Calculations on one adsorbed indium atom at a step with a triangular microfacet (B type) on the (111) surface of gold with RPBE yield an energy at the step's foot relative to the terrace of -0.204 eV.
With RPBE, we obtain for a single Ag adatom at a close-packed step of fcc Co(100) an energy at the step's foot relative to the terrace of -0.241 eV.
Calculations on a single Co adatom at an A step (with a square microfacet) of Ru(0001) with RPBE yield an energy at the step's foot relative to the terrace of -0.828 eV.
With PBEsol, we obtain for a single Fe adatom at a B step (with a triangular microfacet) of Rh(111) an energy at the step's foot relative to the terrace of -0.802 eV.